DFT results

BaCuScSe3 (space group P21/m)
functional: an optimally tuned hybrid (PBE-based, with a spin-orbit correction)
calculated band gap indirectness (E$_{dir}$ − E$_g$) from the optimally tuned hybrid: 0.01 eV

BaGe$_4$Ru (space group I4/mcm, #140)
functional: r2SCAN
net magnetization: 0.00 μB/atom

LaO$_8$V$_2$Y (space group I-4m2, #119)
functional: r2SCAN
cell volume per atom: 14.2 Å³ per atom

LaO$_4$RbTi (space group P4/nmm, #129)
functional: r²SCAN+rVV10
G: 45 GPa
E-modulus: 116 GPa